According to binary-encounter-Bethe (BEB) theory on G0W0 levels//ωB97X-D3(BJ), gaseous SnMe3F (name: fluorotrimethyltin) (remark: not checked against measurements) has an energy of the electron-impact ionisation cross-section maximum of 74 eV.
At the binary-encounter-Bethe (BEB) theory on G0W0 levels//ωB97X-D3(BJ) level, gaseous GeMeF2 (name: difluoro(methyl)germanium) (remark: not checked against measurements) shows an energy of the electron-impact ionisation cross-section maximum of 90 eV.
At the binary-encounter-Bethe (BEB) theory on G0W0 levels//ωB97X-D3(BJ) level, gaseous SnH2(NH2)2 (name: diamidodihydridotin) (remark: not checked against measurements) shows an energy of the electron-impact ionisation cross-section maximum of 68 eV.
According to binary-encounter-Bethe (BEB) theory on G0W0 levels//ωB97X-D3(BJ), gaseous Si(nPr)F2 (name: difluoro(propyl)silicon) (remark: not checked against measurements) has an energy of the electron-impact ionisation cross-section maximum of 83 eV.
At the binary-encounter-Bethe (BEB) theory on G0W0 levels//ωB97X-D3(BJ) level, gaseous SeF5 (name: selenium pentafluoride) (remark: not checked against measurements) shows an energy of the electron-impact ionisation cross-section maximum of 116 eV.